Computed values

1. (10-1) monoclinic Sc2HfO5 surface (C2/c): r2SCAN VBM depth below vacuum 6.91 eV
2. monoclinic Sr5Ta6O20 (P2_1): r2SCAN+rVV10 average volume per atom 13.7 Å3/atom
3. orthorhombic Li10Ca4CdSi5S20 (I222): r2SCAN+rVV10 net spin moment 0.00 Bohr magnetons per atom
4. orthorhombic Ba2AcZr3AsO8 (Pmma): r2SCAN net spin moment 0.00 Bohr magnetons per atom
5. triclinic Sr16PdCr7W8O48 (P-1): r2SCAN+U average volume per atom 12.3 Å3/atom
6. ZnAl2As2Te (Cmc21): r2SCAN, without spin-orbit coupling, over all directions electron effective mass m* 0.27 m_0
7. BaCu2SnSe4 (P3121): r2SCAN+rVV10 bulk modulus K 50 GPa
8. orthorhombic Ag2HgSI2 (Cmc2_1): r2SCAN+rVV10 mass per unit volume 6.34 g cm⁻³, formation energy with respect to competing phases 5 meV/atom, E_coh per atom 2.44 eV atom⁻¹; vs measured: Ag2HgSI2 (orthorhombic): density = 6.35 g/cm³ (X-ray density)
9. orthorhombic PrTh3Al8 (Pmmn): r2SCAN shear elastic modulus 55 GPa, Young modulus 136 GPa
10. monoclinic Fe3Ga2 (C2/m): r2SCAN net spin moment 1.34 Bohr magnetons per atom
11. tetragonal BeAl2SnP4 (I-4): r2SCAN+rVV10 net spin moment 0.00 Bohr magnetons per atom
12. Ta3C (R-3m), (10-17) surface: r2SCAN surface energy 2.87 J m-2
13. Hf15Ti4C16As4 (R-3m), (0001) surface: r2SCAN+rVV10 surface energy 0.21 J m-2
14. tetragonal FeRh2O4 (I4_1/amd): r2SCAN+U mass per unit volume 6.86 g cm⁻³, formation energy with respect to competing phases 45 meV/atom
15. (011) orthorhombic BiAsO3 surface (P2_12_12_1): r2SCAN surface energy 0.34 J m-2
16. orthorhombic VWMn2Si8 (Pmmm): r2SCAN formation energy from the elements -0.24 eV atom⁻¹
17. trigonal Li2TiN2 (P-3m1): HSE06 calculated smallest direct band-gap energy Eg,dir 2.61 eV
18. (131) orthorhombic BaPtAs2 surface (Cmcm): r2SCAN surface energy 0.60 J m-2
19. monoclinic Co2SnAs (P2_1/c): r2SCAN+rVV10 average volume per atom 14.4 Å3/atom
20. Rb2BaTa2O7 (I4/mmm): HSE06 calculated energy band gap 3.59 eV
21. orthorhombic TiTa3Si2 (F222): r2SCAN shear elastic modulus 128 GPa, Young modulus 319 GPa
22. hexagonal SrAl2C2 (P6_3/mmc): r2SCAN shear elastic modulus 99 GPa, Young modulus 234 GPa
23. monoclinic Hf2O3S (P2_1/c): r2SCAN formation energy from the elements -3.23 eV atom⁻¹
24. monoclinic BaAgCuGeS4 (C2): r2SCAN average volume per atom 23.1 Å3/atom
25. Na4Al3Ge3O12(OH) sodalite (R3c): r2SCAN average volume per atom 14.6 Å3/atom
26. trigonal Mg32InBi26 (P-31m): r2SCAN+rVV10 bulk modulus K 38 GPa
27. hexagonal Sc3Mg2Pt3 (P6_3/mcm): r2SCAN bulk modulus K 99 GPa
28. TiTaO3(PO4) (Pc): r2SCAN mass per unit volume 5.42 g cm⁻³, E_coh per atom 6.50 eV atom⁻¹
29. monoclinic NaLa(O2)2 (Pc): r2SCAN mass per unit volume 4.78 g cm⁻³, E_coh per atom 4.68 eV atom⁻¹
30. (133) orthorhombic Mg11Zn4TiS16 surface (Fmm2): r2SCAN (remark: perhaps lowered by a distortion) surface energy 0.59 J m-2
31. (101) monoclinic AuAl surface (P2_1/c): r2SCAN vacuum work function 4.51 eV
32. Mg5SeS4 (I4/mmm), Br on S's site: a hydrogen-like model (on r2SCAN's band mass) (remark: a hydrogen-like estimate) HSE06 ionization energy of the deepest defect level, measured from the nearer band edge 0.02 eV, Br donor level below the conduction band minimum (HSE06) 0.02 eV